Simulation summary

isolated Ta(ads) on biaxially strained Co(0001) (ε = −1.5%, compressive) by RPBE => distance to the nearest Co atom (at its lowest site) 2.27 Å, height above the clean surface's outermost atom (at its lowest site) 1.73 Å, Bader charge (at its lowest site) 0.70 e, magnitude of its Hirshfeld spin moment (at its lowest site) 0.74 μB, energy in the hcp hollow less that in the fcc hollow -0.237 eV